Calculated properties

At the r2SCAN meta-GGA level, ErPt2Sn (No. 194) shows a worst-axis ρ0λ of 25.4 ×10⁻¹⁶ Ω m².